Simulation summary

alpha-alumina, C_Al–V_O pair, charge 0, spin 1/2, about C1 symmetry, nucleus: O with 1 C at 1.47 Å and 3 Al at 1.94 to 2.13 Å, 1.47 Å from the atom with the most spin by r2SCAN on HSE06 geometries (remark: this charge is never the stable one; in a test radical the isotropic part was over 25% off the all-electron value) => ¹⁷O isotropic hyperfine coupling constant -17.6 MHz, ¹⁷O anisotropic HFCC A_aniso (A∥ = A_iso + 2A_aniso) -7.71 MHz
O vacancy with added N near the amorphous Al2O3/amorphous SiO2 interface, within non-crystalline Al2O3, 1.2 Å from interface no. 1 by DFT-r2SCAN (remark: one site in one model; a nearby site is lower; a lower state of another sort isn't counted; includes a wider rearrangement of the stack; a lower structure may be missing; not checked against measurements) => binding energy Eb referenced to an isolated N atom, positive for a bound state, with the defect charge unchanged at +2 2.45 eV, binding energy Eb referenced to an isolated N atom, positive for a bound state, for the Fermi level at the valence band maximum of amorphous Al2O3 2.45 eV, E_bind of N (isolated-atom reference, positive = stable against loss of the atom), EF at mid-gap of amorphous Al2O3 5.89 eV
near-surface outward diffusion of atomic F in the Si-terminated CoSi2(111) slab, 10.1 at./nm² of adsorbed F (5 per simulation cell), weakest-bound atom migrating from the deeper (2.58–5.16 Å) to the shallower (≤ 2.58 Å) subsurface region, most stable site in each, others as surface spectators by r2SCAN+rVV10 + harmonic transition-state theory on rescaled rev-vdW-DF2 geometries and vibrations (remark: not checked against measurements; the thin clean slab is slightly more stable with its upper planes slid) => common logarithm of the first-order rate constant (s⁻¹) at 200 °C 6.4, common logarithm of the first-order rate constant (s⁻¹) at 300 °C 7.5, common logarithm of the first-order rate constant (s⁻¹) at 400 °C 8.3
short-circuited WN(0001)/Pca2_1-Hf0.5Zr0.5O2(111)/WN(0001) heterostructure with each electrode terminated by its N plane, 6 cation planes thick, ordered alloy, NiAs-type WN strained to fit the film, abrupt single-domain model, polarization counted from cubic fluorite, planes counted from the interface that the polarization points away from by r2SCAN+rVV10 (remark: not checked against measurements; an electrode reconstructed) => layer-averaged cation Bader charge (cation layer 1) 2.66 e, layer-averaged cation Bader charge (cation layer 2) 2.67 e, layer-averaged cation Bader charge (cation layer 3) 2.67 e, layer-averaged cation Bader charge (cation layer 4) 2.67 e, layer-averaged cation Bader charge (cation layer 5) 2.67 e, layer-averaged cation Bader charge (cation layer 6) 2.64 e
NbRuP in Pnma, r2SCAN structure, axes b < a < c by LAK => G/A (ballistic) across (111) 0.194 ×10¹⁵ S/m²
adsorbate-free Rh (111) facet, surface Rh atom (bonded to 9 Rh, and to F of the adsorbate; level with the adsorbate-free surface's top heavy atom; one of 2 alike) beside intact adsorbed TaF5, adsorbed at an areal density of 1.01/nm² by PBEsol ΔSCF on r2SCAN+rVV10 geometries (remark: its lab check passed, but had no case like this) => Rh 3d5/2 binding energy (referenced to the Fermi level, calibrated to one measured line) 306.96 eV, ΔBE(Rh 3d5/2) vs. the substrate peak -0.25 eV
amorphous In-Ga-Zn oxide (In:Ga:Zn = 1:2:1), O atom (bonded to 2 Ga and 1 Zn; 3.35 Å from the defect) at interstitial H (charge -1; as a hydroxyl; nearest metals Ga at 2.3 Å, Zn at 2.3 Å, In at 2.6 Å, Ga at 2.8 Å and Ga at 3.0 Å) by HSE06 on r2SCAN geometries (remark: such values missed their lab check; a learned potential made the glass; it may ionize in a larger cell; metals trap two of the electrons, and in HSE06 such forms are almost never as stable as charge +1) => NQCC C_Q for ¹⁷O 4.40 MHz
Co (cobalt) in P63/mmc, self-supporting film (orientation (0001), thickness 1.19 nm), thickness of 6 atomic planes by RPBE on rescaled PBEsol geometries (remark: not checked against measurements) => energy ΔE above the bulk crystalline phase (T = 0 K) 0.212 eV/atom, excess energy per unit nominal surface area at 0 K 1.86 J/m^2
bare (110) face of molybdenum, reaction Mo(PhEt)2 → C16H19Mo* + H* (by C-H scission; Mo(PhEt)2 = bis(ethylbenzene)molybdenum) at a full inhibitor layer of ethanol (bound by EtOH → C2H5O* + ½ H2; 5.9 per nm²), less one molecule per cell,, 1.54 nm² slab cell, gas phase at 10 Pa by transition-state theory on r2SCAN+rVV10 (remark: not checked against measurements; an unconfirmed saddle; the inhibitors move aside, over an unknown barrier; the reference layer relaxed to a lower form; with estimated vibrations) => Arrhenius parameter Ea for the rate constant from the adsorbed state at 250 °C 0.69 eV, base-10 logarithm of the Arrhenius A factor for reaction from the adsorbed precursor state in s⁻¹ at 250 °C 12.5, log10 of the surface reaction rate constant relative to the adsorbed state, k in s⁻¹, T = 250 °C 5.9, log10 of the back-reaction rate constant in s⁻¹ at 250 °C 2.1, log10 of the reactive sticking coefficient at 250 °C -6.0
bare Cu(111), tetrakis(dimethylamido)hafnium adsorbed on a full inhibitor layer of benzenethiol (bound by PhSH → C6H5S* + ½ H2; 5.4 per nm²), 1.48 nm² cell by rev-vdW-DF2//r2SCAN+rVV10 (remark: not checked against measurements) => molecular E_ads, negative for exothermic adsorption -0.60 eV
the aqueous cleavage of the Ge-Ge bond of GeH(GeH3)(SiH3)-GeH3 (a cluster model of SiGe) by water, 3 further explicit waters, in pure water, direct path with no adduct by B3LYP-D4/C-PCM (remark: this method missed its lab check; a lower path may exist; ωB97M-V's barriers for Ge and SiGe are far above those from measured etch rates) => Gibbs free energy increase at 25 °C between the two points that define the ωB97M-V barrier 183.1 kJ/mol
non-crystalline In–Ga–Zn oxide with [In]:[Ga]:[Zn] = 1:4:1, O atom (bonded to 2 In, 1 Ga and 1 Zn; 3.41 Å from the defect) at interstitial H (charge -1; as a hydroxyl; nearest metals Ga at 2.4 Å, Zn at 2.5 Å, Zn at 2.5 Å, Ga at 2.8 Å and In at 3.0 Å) by LAK on r2SCAN geometries (remark: such values missed their lab check; a learned potential made the glass; it may ionize in a larger cell; metals trap two of the electrons, and in HSE06 such forms are almost never as stable as charge +1) => NQCC C_Q for ¹⁷O 1.85 MHz